* Ba$_{2}$Sr$_{2}$Fe$_{4}$O$_{11}$ (Cmmm, #65): r2SCAN+U V$_{zz}$ at the Ba nucleus -4.93 ×10²¹ V/m², Ba-site field-gradient asymmetry parameter 0.85, unsigned quadrupole coupling constant (QCC) of Ba 28.1 MHz, highest-frequency Ba NQR line 15.7 MHz, V$_{zz}$ at the Sr nucleus -2.86 ×10²¹ V/m², Sr-site field-gradient asymmetry parameter 0.20
* BaIrF$_{6}$ (R$\bar{3}$, #148): r2SCAN B/G 1.72, compressional wave velocity 3.46 km/s, transverse elastic wave velocity v$_{t}$ 1.98 km/s, average sound velocity 2.20 km/s, Debye temp. 270 K, minimum phonon thermal conductivity 0.70 W/(m K)
* Ti3Cu3Ga2 (Pmmm): r2SCAN mean net atomic charge of Ti from Bader analysis 1.16 e, mean net atomic charge of Cu from Bader analysis -0.65 e, mean net atomic charge of Ga from Bader analysis -0.77 e
* La$_{2}$RuIrGe$_{4}$ (Amm2, #38): r2SCAN σ$_{abs}$/V for a small spherical nanoparticle in water at λ = 400–700 nm 19 μm²/μm³, σ$_{abs}$/V for a small spherical nanoparticle in water at λ = 700–1350 nm 7.2 μm²/μm³
* CaCu$_{2}$Au$_{10}$ (Fmmm, #69): r2SCAN V$_{zz}$ at the Ca nucleus -0.29 ×10²¹ V/m², Ca-site field-gradient asymmetry parameter 0.25, unsigned quadrupole coupling constant (QCC) of Ca 0.283 MHz, highest-frequency Ca NQR line 0.060 MHz, V$_{zz}$ at the Cu nucleus 2.89 ×10²¹ V/m², Cu-site field-gradient asymmetry parameter 0.46
* Zr$_{5}$O$_{2}$N$_{5}$ (C2/m, #12): r2SCAN volume per atom 12.0 Å3/atom
* Mg$_{2}$ZnBN$_{3}$ (P6$_{3}$/mmc, #194): r2SCAN modulus of rigidity 44.8 GPa, modulus of elasticity 119 GPa, Poisson's ratio σ 0.33, ρ 3.27 g/cm3, K 119 GPa, Ranganathan–Ostoja-Starzewski anisotropy index 1.2
* CaLaAg$_{4}$Si$_{4}$ (P4/mmm, #123): r2SCAN CIELAB lightness L* 72, CIE a* 2, color parameter b* -1, chroma C* 2
* Ni$_{2}$GaO$_{2}$(BO$_{3}$) ludwigite: r2SCAN+U elastic stiffness C44 52.0 GPa, elastic stiffness C55 58.9 GPa, elastic stiffness C66 132 GPa
* Ru$_{2}$TiSn (P4/mmm, #123): r2SCAN mean net atomic charge of Ru from Bader analysis -0.99 e, mean net atomic charge of Ti from Bader analysis 1.49 e, mean net atomic charge of Sn from Bader analysis 0.49 e
* Hf$_{2}$Mn$_{3}$Ga (P6$_{3}$/mmc, #194): r2SCAN mean net atomic charge of Hf from Bader analysis 1.13 e, mean net atomic charge of Mn from Bader analysis -0.42 e, mean net atomic charge of Ga from Bader analysis -1.00 e
* Ba$_{2}$ScPt$_{7}$As$_{3}$ (I$\bar{4}$m2, #119): r2SCAN average QTAIM atomic volume of Ba 22.6 Å³, average QTAIM atomic volume of Sc 9.6 Å³, average QTAIM atomic volume of Pt 21.5 Å³, average QTAIM atomic volume of As 17.6 Å³
* BaCaMnTe3 (Cmcm): r2SCAN magnetic transition temperature (MFA) 150 K, Θ$_{CW}$ -195 K, total magnon bandwidth W$_{mag}$ 18 meV, max. magnon speed 12 km/s
* C14H8ClCuN5O4 (Cc): HSE06 largest unsigned sphere-projected magnetic moment among copper sites 0.74 μ_B
* CsRb$_{2}$Ge$_{2}$I$_{7}$ (C2/m, #12): r2SCAN+rVV10 mean net atomic charge of Cs from Bader analysis 0.85 e, mean net atomic charge of Rb from Bader analysis 0.85 e, mean net atomic charge of Ge from Bader analysis 0.73 e, mean net atomic charge of I from Bader analysis -0.57 e
* Pt$_{5}$Ag (P4/mmm, #123): r2SCAN imaginary part of the interband dielectric function at 3 eV 11, imaginary part of the interband dielectric function at 5 eV 4.4